We ran optB86b-vdW on a (112̄0) slab of layered lithium cobalt dioxide (8.4 Å film) (remark: doubtful: it includes the strain energy of another functional's geometry) and found that its specific surface energy is 2.5 J m-2.
When a (112̄0) slab of alpha-nickel sulphide in P6₃/mmc (5.1 Å film) is calculated with r2SCAN (remark: doubtful: it includes the strain energy of another functional's geometry), the specific surface energy is 0.6 J m-2.